Simulation summary

r2SCAN meta-GGA run on Sn5O9 (P2/m, no. 10) finished: density = 6.65 g/cm³, energy above competing phases = 22 meV/atom, cohesive energy = 4.77 eV/atom
r2SCAN meta-GGA run on BaY2Te3 (P-3m1, no. 164) finished: width of the clear window above the lowest plasmon = 0.00 eV, width of the hyperbolic range of photon energy = 0.10 eV, chroma C* = 23, lightness L* = 37, redness a* = 15, yellowness b* = -17
Boltzmann equation in r²SCAN run on Cu2InAlSe3S (P1, no. 1) finished: share of the lattice thermal conductivity that is tunnelling between modes in r2SCAN at 300 K = 2.00 %, ratio of the best direction's lattice thermal conductivity to the worst's at 300 K by the Boltzmann equation in r2SCAN = 1.10, lattice thermal conductivity in its worst direction at 300 K by the Boltzmann equation in r2SCAN = 4.73 W/(m K), mean width of the phonons, as a share of their frequency, in r2SCAN at 300 K = 2.8 %, mean lattice thermal conductivity at 300 K by the Boltzmann equation in r2SCAN = 4.96 W/(m K)
r2SCAN meta-GGA run on TiNb2B4 (Immm, no. 71) finished: phonon-limited resistivity at 300 K along the best direction in r2SCAN = 8.23 μΩ cm, ratio of the highest to the lowest resistivity by direction in r2SCAN = 1.28, phonon-limited resistivity at 77 K by Ziman's formula in r2SCAN = 0.48 μΩ cm, rise of the phonon-limited resistivity with temperature at 300 K in r2SCAN = 0.489 % per K, Drude lifetime of the electrons at 300 K in r2SCAN = 28.1 fs, plasma energy in r2SCAN = 4.26 eV
r2SCAN meta-GGA run on Ag5In12Sn (I422, no. 97) finished: ratio of the second-greatest to the greatest of the three principal plasma energies = 1, share of sunlight that a flat surface absorbs = 16 %, transmittance of daylight through a film 10 nm thick = 16 %, plasmonic quality −ε1/ε2 at 633 nm = 1.51, reflectance at 633 nm = 83 %, contrast of the reflectance between polarisations at 633 nm = 2 points
PBE0 run on MgCl2 (Fd-3m) finished: theoretical least direct gap = 7.67 eV, density = 2.27 g/cm³, energy above competing phases = 6 meV/atom; vs experiment: MgCl2 (R-3m): band gap = 9.2 eV; MgCl2 (hexagonal, R-3m): density = 2.333 g/cm³ (calculated from X-ray cell)
r2SCAN meta-GGA run on Mn5Fe3Si16 (Cm, no. 8) finished: energy above competing phases = 16 meV/atom, cohesive energy = 4.61 eV/atom
r2SCAN meta-GGA run on Ga3Al5O12 (Cm), temperature: 300 finished: lattice thermal conductivity along c at 300 K by the Boltzmann equation in r2SCAN = 15.71 W/(m K)
r2SCAN meta-GGA run on Cu2InGaS4 (I-42m) finished: net magnetic moment = 0.00 μB/atom
at 0 K, r²SCAN+rVV10 run on Ba2InVO6 (P4mm, no. 99) finished: largest clamped Pockels coefficient r = 4.74 pm/V, largest clamped n³r = 50.3 pm/V, clamped n³r over the permittivity along the field in the best direction = 1.55 pm/V
r2SCAN meta-GGA run on K8Ba4Y4Se11SI3Br (Pm) finished: volume = 33.2 Å³/atom
HSE06 hybrid DFT run on NaCuSb2 (Pna21) finished: volume = 25.1 Å³/atom
isotropic Eliashberg theory in r²SCAN run on Zr2Nb4In (I4/mmm) finished: superconducting temperature by isotropic Eliashberg theory = 12.3 K
r²SCAN+U run on Mo2Si2O7 (C2/m, no. 12), temperature: 300 finished: share of the heat-carrying phonons' scattering that is by four-phonon collisions at 300 K by the Boltzmann equation in r2SCAN+U = 17.0 %, free path beyond which half of the heat is carried at 300 K by the Boltzmann equation in r2SCAN+U = 89.6 nm
r2SCAN meta-GGA run on Ba3Ca2Ge2N6 (C2/m) finished: shear modulus = 34 GPa, Young's modulus = 90 GPa
r²SCAN's bands fitted to HSE06's (with spin-orbit coupling) run on ordered Cd0.5Zn0.5Sb2 (P2_1/c, no. 14) finished: band gap of the bands used, in HSE06 with spin-orbit coupling = 0.84 eV